DFT results

Compound; Space group; Functional; Result
BaCsI3; P4/nmm; HSE06 hybrid DFT; calculated energy band gap 4.26 eV
Ta3Li11O9F4; Cm; r2SCAN+rVV10; E_f -2.75 eV atom⁻¹
Ba3SbF4; P4/mmm; r2SCAN+rVV10; "width of the transparency window above the lowest plasmon 1.83 eV; energy width of the hyperbolic regime 1.54 eV; metric chroma (C*) 20; L* 30; CIELAB a* 18; color coordinate b* -9"
InSiHS; P21/m; r2SCAN meta-GGA; electronic contribution to the dielectric constant from r2SCAN 6.96